Calculated properties

At the GLLB-SC level, BiSF (P6_3mc) shows a harmonic average of the effective mass of holes over crystal directions of 0.765 mₑ.
At the rVV10 level, C6H6N2O2 (Pna2_1) (at 2 GPa) (remark: doubtful: two programs disagree under rVV10) shows a harmonic average of the effective mass of holes over crystal directions of 4.679 mₑ.
According to r2SCAN+rVV10, PtZr3S6Se2 (C2/m) has a harmonic average of the effective mass of holes over crystal directions of 0.423 mₑ.
According to PBEsol+D3(BJ), CdRbCO3F (P-6m2) (remark: doubtful) has a harmonic average of the effective mass of holes over crystal directions of 6.053 mₑ.
At the HSE06+D3 level, Al4Ga4Te3SeS4 (P3m1) (ε_[11-20] = -3%, uniaxial) (remark: doubtful) shows a harmonic average of the effective mass of holes over crystal directions of 0.276 mₑ.
At the MS0 level, BaSP2O8 (C2/m) (remark: doubtful) shows a harmonic average of the effective mass of holes over crystal directions of 2.488 mₑ.
According to DFT (PBEsol), NaTaO3 (Cmmm) has a harmonic average of the effective mass of holes over crystal directions of 2.087 mₑ.
According to DFT-LDA, GaBN2 (P3m1) (biaxially strained by -1% in the (0001) plane) has a harmonic average of the effective mass of holes over crystal directions of 0.728 mₑ, an energy difference ΔE with respect to the unstrained lattice of 3.037 meV per atom and an average in-plane stress (tensile positive) of -5.902 GPa.